DFT-r2SCAN predicts that Sr$_{2}$PdAs(001) (#59) has a surface energy of 0.47 J/m².
DFT-r2SCAN predicts that NaLaBe$_{4}$N$_{4}$ (#97) has a volume of 11.1 Å³ per atom.
DFT-r2SCAN predicts that CaPdH(010) (#63) has a surface energy of 0.57 J/m².
DFT-PBE gives Cu on Pd(100) at −2% strain, at 550 K and 6.2 ML/s a terrace barrier of 0.634 eV and a descent barrier of 0.487 eV.
DFT-r2SCAN gives PmIr3Si2 (Imma) a volume of 16.3 Å³ per atom.
HSE06 multiphonon capture (equal parabolas, linear coupling) plus radiative capture predicts that Mg in Al15Ga18In3N36 has a log10 of the hole capture coefficient of -4.33 cm³/s.
r2SCAN+rVV10 predicts that NaTl$_{2}$ScF$_{6}$ (#225) has a magnetic moment of 0.00 μB per atom.
r2SCAN-D4 predicts that ATO-framework AlPO$_{4}$ at T = 360 K and P = 2.5 bar (CF4 alone) has a heat of adsorption of 33.4 kJ/mol.
r2SCAN+rVV10 gives CaPt$_{3}$O$_{4}$ (#223) a formation energy of -1.27 eV per atom.
DD-r2SCANH with spin-orbit coupling gives CsSr2Nb3O10 (P4/mmm) an excess of the least direct gap over the band gap by DD-r2SCANH of 0.43 eV.
DFT-PBE gives the (0001) surface of Y5Pb3 (P63/mcm) (another cut) a surface energy of 0.98 J/m².
DFT-HSE06 predicts that Na$_{2}$SnTeO$_{6}$ (#14) has a calculated band gap of 3.11 eV.
band alignment in G0W0 (on r2SCAN's bands) predicts that TlNbOCl$_{4}$(100) (#5) has an ionisation energy by G0W0 at the most stable face of 8.71 eV and an electron affinity by G0W0 of 5.15 eV.
DFT-HSE06 gives ThNH (#131) a calculated least direct gap of 2.37 eV.
r2SCAN+D4 predicts that ScOI (#129) has a formation energy of -2.80 eV per atom.
DFT-r2SCAN gives Ce$_{3}$ThN$_{4}$ (#221) a density of 8.80 g/cm³, an energy above competing phases of -8 meV/atom, a cohesive energy of 6.35 eV/atom and a states at Fermi level of 0.54 per eV per atom.